At the hybrid DFT (HSE06) level, substitutional vanadium on the germanium site in orthorhombic Ga2GeO5 in Pnnm, #58 (1 of 4 replaced) shows a calculated gap between the highest occupied and lowest unoccupied levels of 2.952 eV and a total spin moment m_s of the cell of 1 μB.
At the DFT (PBEsol) level, the point defect He_i× in tetragonal Ba5Ca in P4/mmm, #123 (in the calcium-rich limit, using a cell of 24 atoms) shows a ΔE_f of 0.74 eV.
At the DFT (r2SCAN) level, the point defect Cd_Mg× (next to 3 S and 1 Se) in trigonal Mg3Cd3S2Se4 in P3m1, #156 (36-site supercell, all Δμ = 0 relative to the elemental phases) shows a ΔE_f of 1.54 eV.
At the DFT (PBEsol) level, the point defect O_i× in rhombohedral Ca2BiTaO6 in R-3, #148 (30-site supercell, all Δμ = 0 relative to the elemental phases) (remark: doubtful: the cells may differ in a second way, such as a distortion that only some of them made, so their differences needn't come from the stated change) shows a ΔE_f of 0.17 eV.